Simulation summary

Formula & Space group & System & Method & Remark & Substitution energy [eV] \\
\hline
TiSiC$_{2}$ & P3m1, trigonal & P incorporated on the C sublattice (site 2 of 8), site fraction 1/24 & DFT (PBEsol) & - & 0.0 \\
TlSe-type thallium indium selenide & - & Sn incorporated on the In sublattice, site fraction 1/8 & WC & doubtful: it includes the strain energy of another functional's geometry & 0.9 \\
Zr2CS MAX phase & P63/mmc & N substituting for C, 1 in 8 & DFT (LDA) & doubtful: it includes the strain energy of another functional's geometry & -2.1 \\
Al$_{4}$Se$_{3}$S & P3m1, trigonal & As incorporated on the S sublattice, site fraction 1/4 & SevenNet-l3i5+D3(BJ) (machine-learned potential) & - & 2.1 \\
Zr3Si5C8 & P-4 & P substituting for Si (site 4 of 4), 1 in 10 & DFT (LDA) & - & 1.2 \\
Sc5InN6 & C2/m & C substituting for N (next to 1 In and 5 Sc), 1 in 12 & DFT (PBEsol) & - & 3.9 \\
ZnN2O6 & Pa-3 & Al substituting for Zn, 1 in 4 & MACE-MPA-0+D3(BJ) (machine-learned potential) & - & -2.7 \\
Al$_{3}$GaO$_{6}$ & Cm, monoclinic & H incorporated on the O sublattice (site 3 of 6), site fraction 1/24 & DFT (PBEsol) & - & 7.0 \\
Ga$_{2}$AsSb & P3m1, trigonal & Ge incorporated on the Sb sublattice, site fraction 1/9 & PBE+D3(BJ) & doubtful: it includes the strain energy of another functional's geometry & 0.3 \\
Hf$_{2}$CN & C2, monoclinic & Se incorporated on the C sublattice (site 3 of 3), site fraction 1/9 & revTPSS & doubtful: it includes the strain energy of another functional's geometry & 2.9 \\
WMoS$_{3}$Se & P3m1, trigonal & Cr incorporated on the Mo sublattice, site fraction 1/4 & DFT (LDA) & doubtful: it includes the strain energy of another functional's geometry & 0.9 \\
Ga2AlN3 & I-4m2 & Mg substituting for Al, 1 in 5 & SevenNet-0 (machine-learned potential) & - & 2.2 \\
CrSi2 & I4/mmm & Ta substituting for Cr, 1 in 9 & DFT (r2SCAN) & doubtful: it includes the strain energy of another functional's geometry & 0.7 \\
rhombohedral ordered PbS$_{0.25}$Se$_{0.25}$Te$_{0.5}$ & R3m & point defect Cl$_{\mathrm{S}}$, 1 in 4 & DFT (LDA) & doubtful & -0.3 \\
Ga3P2As & P3m1 & S substituting for P (site 2 of 2), 1 in 8 & DFT (PBEsol) & - & 0.4 \\
γ-trisilicon tetranitride & - & Al incorporated on the Si sublattice (6-fold site), site fraction 1/12 & DFT (PBE) & - & 1.3 \\
C15 SrPt$_{2}$ & - & Au incorporated on the Pt sublattice, site fraction 1/16 & PET-OMat-S (machine-learned potential) & - & 0.5 \\
CdZnS$_{2}$ & P$\bar{4}$m2, tetragonal & Au incorporated on the Cd sublattice, site fraction 1/8 & DFT (PBEsol) & - & 2.2 \\
Ti$_{4}$Cu$_{2}$O & F$\bar{4}$3m, cubic & Li incorporated on the Cu sublattice (6-fold site), site fraction 1/8 & PW91 & doubtful: it includes the strain energy of another functional's geometry & 0.7 \\
layered hexagonal aluminium nitride & - & S incorporated on the N sublattice, site fraction 1/24 & DFT (LDA) & doubtful: it includes the strain energy of another functional's geometry & 5.8 \\
Pb$_{5}$SnSe$_{6}$ & P2/m, monoclinic & Ag incorporated on the Pb sublattice (site 3 of 3), site fraction 1/10 & DFT (LDA) & - & 1.2 \\
Zr$_{2}$CN & R$\bar{3}$m, rhombohedral & O incorporated on the N sublattice, site fraction 1/7 & SevenNet-0 (machine-learned potential) & - & -2.0 \\
ScIn$_{3}$O$_{6}$ & R3, rhombohedral & Zn incorporated on the In sublattice (site 3 of 3), site fraction 1/12 & DFT (PBE) & doubtful: it includes the strain energy of another functional's geometry & 2.1 \\
AlB2-type TaB2 & P6/mmm & Pb substituting for Ta, 1 in 8 & DFT (LDA) & doubtful: it includes the strain energy of another functional's geometry & 8.8 \\
HfTiSSe3 & P3m1 & Cl substituting for Se (site 3 of 3), 1 in 12 & PET-OMAD-S (machine-learned potential) & doubtful: it includes the strain energy of another functional's geometry & -0.8 \\
YScIn$_{2}$N$_{4}$ & R$\bar{3}$m, rhombohedral & O incorporated on the N sublattice (next to 3 In and 3 Sc), site fraction 1/16 & MACE-MPA-0 (machine-learned potential) & - & -2.8 \\
wurtzite GaAs & P63mc & Sc substituting for Ga, 1 in 24 & DFT (PBE) & doubtful: it includes the strain energy of another functional's geometry & -0.7 \\
chalcopyrite CuInS2 & I-42d & Ag substituting for Cu, 1 in 8 & PBEsol+D3 & doubtful: it includes the strain energy of another functional's geometry & 0.4 \\
CdHgS$_{2}$ & R3m, rhombohedral & P incorporated on the S sublattice (next to 3 Cd and 1 Hg), site fraction 1/14 & DFT (r2SCAN) & - & 2.2 \\
Ba$_{2}$ZrTiO$_{6}$ & P4mm, tetragonal & F incorporated on the O sublattice (next to 2 Zr), site fraction 1/24 & SevenNet-0 (machine-learned potential) & - & -0.3 \\
RuSbAs & Pmn2$_{1}$, orthorhombic & Pb incorporated on the As sublattice, 1 in every 8, with -1% equibiaxial strain parallel to (010) in the ordered crystal's frame & LAK & doubtful: it includes the strain energy of another functional's geometry & 2.0 \\
GeSi$_{5}$C$_{5}$Sn & P3m1, trigonal & Bi incorporated on the Si sublattice (site 1 of 5), site fraction 1/20 & DFT (LDA) & doubtful: it includes the strain energy of another functional's geometry & 5.0 \\